Hf3Rh2CuGaAl2 (space group Cm), neutral Hf vacancy (site 2 of 2), 27-atom cell
functional: DFT (r2SCAN)
mean outward shift of the defect site's first shell of neighbours: -0.063 Å
largest shift of a host atom: 0.486 Å

BrCl2HRb4 (space group P2/m, #10), neutral rubidium vacancy (V_{Rb}) (next to 2 Br, 3 Cl and 1 H), simulation box of 32 atoms
functional: DFT (r2SCAN)
mean outward shift of the defect site's first shell of neighbours: 0.171 Å
largest shift of a host atom: 0.346 Å